Q: What does r2SCAN+rVV10 give for polar orthorhombic (Pca21) Hf0.5Zr0.5O2 with Ba on 3.12% of the cation sites and compensating vacancies on 1.56% of the O sites (clamped to the polar phase's (001) plane at -2% biaxial strain, in its own lowest orientation, one quasi-random Zr16Hf15BaO63 cell)?
A: The effective coordination number of O is 3.3 and the mean bond length of O is 2.134 Å.